| Compound | Space group | Theory | Remark | Result |
|---|---|---|---|---|
| Ca2LuAsO6 | R-3 | r2SCAN | without LO-TO splitting | ω_max(Γ) 780 1/cm |
| trigonal K₂GeF₆ | - | r2SCAN | - | ion-clamped dielectric constant 2.03; frequency of the lowest-lying optic mode at the zone centre 87 1/cm; wavenumber of the highest vibrational mode at the Brillouin zone center with TO–LO splitting 646 1/cm |